| compound | symmetry | method | result |
|---|---|---|---|
| Cd$_2$K$_2$Si$_2$O$_7$ | P-31m, trigonal | r2SCAN with independent particles and HSE06's gap | high-frequency dielectric constant ε$_∞$ in the independent-particle approximation 3.00; reciprocal dispersive power 53.2; variation of the optical absorption onset with polarisation 0.00 eV; α(589 nm) 0.00 per μm |
| AuRbI$_3$ | C2/m, monoclinic | r2SCAN+rVV10 with independent particles and HSE06's gap | high-frequency dielectric constant ε$_∞$ in the independent-particle approximation 8.93; variation of the optical absorption onset with polarisation 0.54 eV |